Simulation summary

Q: What does DFT (PBEsol) give for MnCd2Al in Fm-3m, cubic?
A: The volumetric mass density is 7.347 g/cm^3.

Q: What does LAK give for HfZrGe2O8 in I-4, tetragonal (+3% biaxial strain in the (100) plane)?
A: The computed lowest direct bandgap is 4.678 eV.